Calculated properties

formula  symmetry  theory  result  experimental value
Fe2Zr2GeSi  Pmn21  r2SCAN meta-GGA  density 6.92 g/cm^3; formation energy with respect to competing phases 1 meV atom⁻¹; E_coh per atom 5.54 eV atom⁻¹; density of states at the Fermi energy 0.28 per eV per atom  -
HfMnO3  R-3  r2SCAN+U  density 7.66 g/cm^3; formation energy with respect to competing phases 31 meV atom⁻¹  -
CuMgLu  P-62m  r2SCAN meta-GGA  density 7.26 g/cm^3; formation energy with respect to competing phases 15 meV atom⁻¹; E_coh per atom 3.50 eV atom⁻¹; density of states at the Fermi energy 0.74 per eV per atom  -
Ra2MgO2F2  I4/mmm  r2SCAN meta-GGA  density 7.49 g/cm^3; formation energy with respect to competing phases 38 meV atom⁻¹; E_coh per atom 5.00 eV atom⁻¹  -
Be2MnP2  Pnnm  r2SCAN meta-GGA  density 3.31 g/cm^3; formation energy with respect to competing phases -12 meV atom⁻¹; E_coh per atom 3.94 eV atom⁻¹  -
In2Cd2Se5  Pm  r2SCAN+rVV10  density 5.61 g/cm^3; formation energy with respect to competing phases 26 meV atom⁻¹; E_coh per atom 3.08 eV atom⁻¹  -
As2Te3  Pnma  r2SCAN+rVV10  density 5.83 g/cm^3; formation energy with respect to competing phases 19 meV atom⁻¹; E_coh per atom 2.71 eV atom⁻¹  As2Te3 (C2/m): cohesive energy 2.64 eV per atom (heats of formation); As2Te3 (monoclinic, C2/m): density 6 g/cm³ (single crystal, 293 K)
scheelite WSrO4  -  r2SCAN+rVV10  density 6.44 g/cm^3; formation energy with respect to competing phases -106 meV atom⁻¹; E_coh per atom 6.55 eV atom⁻¹  density 6.372 g/cm³ (tetragonal, X-ray)
CdLaPSe  P3m1  r2SCAN+rVV10  density 5.43 g/cm^3; formation energy with respect to competing phases 57 meV atom⁻¹; E_coh per atom 4.26 eV atom⁻¹  -
Ba2ZnO3  Immm  r2SCAN+rVV10  density 6.19 g/cm^3; formation energy with respect to competing phases 123 meV atom⁻¹; E_coh per atom 4.82 eV atom⁻¹  -
Mg3Co3As4O16  P21/c  r2SCAN+U  density 4.24 g/cm^3; formation energy with respect to competing phases 38 meV atom⁻¹  -
EuB2O4  Pccn  r2SCAN meta-GGA  density 4.94 g/cm^3; formation energy with respect to competing phases 11 meV atom⁻¹; E_coh per atom 6.57 eV atom⁻¹  EuB2O4 (Pbcn): density 4.61 g/cm³
GaP4N7  C2/c  r2SCAN+rVV10  density 3.52 g/cm^3; formation energy with respect to competing phases 66 meV atom⁻¹; E_coh per atom 4.65 eV atom⁻¹  -
LaTi3NbN5  Pmmn  r2SCAN meta-GGA  density 6.50 g/cm^3; formation energy with respect to competing phases 114 meV atom⁻¹; E_coh per atom 6.47 eV atom⁻¹; density of states at the Fermi energy 0.37 per eV per atom  -
RuTcV6  I4/mmm  r2SCAN meta-GGA  density 7.91 g/cm^3; formation energy with respect to competing phases 9 meV atom⁻¹; E_coh per atom 5.40 eV atom⁻¹; density of states at the Fermi energy 0.56 per eV per atom  -
Ta2BiS4  R32  r2SCAN+rVV10  density 8.03 g/cm^3; formation energy with respect to competing phases 38 meV atom⁻¹; E_coh per atom 5.54 eV atom⁻¹; density of states at the Fermi energy 0.50 per eV per atom  -
W2Na2O7  Cmce  r2SCAN meta-GGA  density 5.53 g/cm^3; formation energy with respect to competing phases -3 meV atom⁻¹; E_coh per atom 5.79 eV atom⁻¹  -
Ta2Ba4S9  C2/c  r2SCAN meta-GGA  density 4.72 g/cm^3; E_coh per atom 5.28 eV atom⁻¹  -
Zn4La6O13  P1  r2SCAN+U  density 6.68 g/cm^3  -
NaBeSi3P5  C2/c  r2SCAN+rVV10  density 2.36 g/cm^3; formation energy with respect to competing phases 5 meV atom⁻¹; E_coh per atom 4.11 eV atom⁻¹  -
Pr2CCl2  R-3m  r2SCAN+rVV10  density 4.86 g/cm^3; formation energy with respect to competing phases 98 meV atom⁻¹  -
UBC  I41/amd  r2SCAN meta-GGA  density 11.83 g/cm^3; formation energy with respect to competing phases 25 meV atom⁻¹; E_coh per atom 6.92 eV atom⁻¹; density of states at the Fermi energy 0.63 per eV per atom  -
CsTaW3O12  P213  GGA-PBEsol  density 6.36 g/cm^3; formation energy with respect to competing phases -7 meV atom⁻¹  -
TlFe(CO3)(SeO3)  P31c  r2SCAN+U+rVV10  density 5.40 g/cm^3; formation energy with respect to competing phases 22 meV atom⁻¹  -